Compound  System  Method  Remark  Average distance from C to its nearest neighbors [Å]  off-centre displacement of carbon [Å]  Mean undoped-host bond length at the substitution site [Å]
carbon-doped AlSb (F-43m) with a dopant concentration of 2.7×10²⁰ atoms/cm³ (1.56% of the aluminum replaced)  charge-neutral periodic doping, cell fixed to the undoped r2SCAN+rVV10 lattice, dopant site symmetry -43m  DFT-r2SCAN  not checked against measurements  2.354  0.00  2.667